DFT results

HfTaSi2 (P4/mmm), at the lattice parameters of HfTaAl2 | DFT (r2SCAN) | ρλ figure of merit for c-axis transport 8.342 10⁻¹⁶ Ω m²
Zn2Al (C2/m), on the lattice of Au2Al | DFT (r2SCAN) (remark: without LO-TO splitting) | highest-frequency Γ mode without LO–TO splitting 236 cm-1
BaMgAu (P4/nmm) | DFT (r2SCAN) (remark: doubtful) | ρ_c (phonon-limited, 300 K) 57.44 μΩ-cm
Au2Cu2TiS4 (I-42m) | PET-MAD-S 1.6 (machine-learned potential) (remark: without LO-TO splitting) | highest-frequency Γ mode without LO–TO splitting 413 cm-1
Sn4AsI5 (C2/m) | PET-OMat-S (machine-learned potential) | bulk modulus K 12 GPa
TaTe2H (R3m) | DFT (LDA) | ε_s 14
GaGeTe (C2/m), +2.25% [100] uniaxial strain | PBE0-1/3 | theoretical electronic band gap 1.5 eV
Ba4Bi2O (I4mm), at the lattice parameters of Sr4Bi2O | hybrid DFT (HSE06) | theoretical electronic band gap 0.7 eV